{"compound": "clean (111) surface of iridium", "system": "surface Ir atom (bonded to H and 9 Ir; 0.1 Å above the adsorbate-free surface's top heavy atom) beside the adsorbed product of the step N2H4 → NHNH2* + H* (N2H4 dissociates at a bond to H), θ = 0.98 nm⁻²", "method": "r2SCAN ΔSCF on r2SCAN+rVV10 geometries", "remark": "the product may have lower forms", "binding energy Eb of the iridium 4f7/2 level with respect to the Fermi energy after calibration to one experimental line [eV]": 60.55, "ΔBE(Ir 4f7/2) vs. the substrate peak [eV]": -0.26, "Ir 4f7/2 BE shift from the substrate line (initial-state part only) [eV]": -0.44, "relaxation contribution to the Ir 4f7/2 chemical shift with respect to the substrate peak [eV]": 0.18}